Formula & Symmetry & System & Theory & Result \\
\hline
NbW & I41/amd & - & MS2 & density of states within about 0.4 eV of the Fermi level 0.695 states/eV per atom \\
Au$_3$Cr & Pm$\bar{3}$m, No. 221 & under biaxial strain of +2% in the (001) plane, other dimensions fixed & PBEsol+DMFT & computed band gap 0.00 eV \\